Compound & System & Method & Remark & Binding energy of the Ir 4f7/2 photoemission line (zero at the Fermi level, calibrated using one measured line) [eV] & Ir 4f7/2 BE shift from the substrate signal [eV] \\
\hline
clean (111) surface of iridium & surface Ir atom (bonded to 9 Ir, and to Ru of the adsorbate; level with the adsorbate-free surface's top heavy atom; one of 3 alike) beside intact adsorbed RuCp2, adsorbed at an areal density of 0.98/nm² & PBEsol ΔSCF on r2SCAN+rVV10 geometries & its lab check passed, but had no case like this; partly dissociated, with a bond stretched by over 18%; at best metastable, as a reacted form is lower & 60.49 & -0.32 \\